Calculated properties

H-covered Ge(110) with one adatom bound to each topmost Ge, etch step (*Ge)(*GeH)2GeH + HF(g) + NH3(g) → (*Ge)(*GeH)2GeF + H2(g) + NH3(g) (HF replacing H, with NH3 as the proton's relay), 1.36 nm² surface cell / r2SCAN+rVV10 / interatomic distance between the newly bonded Ge and F atoms in the product 1.78 angstrom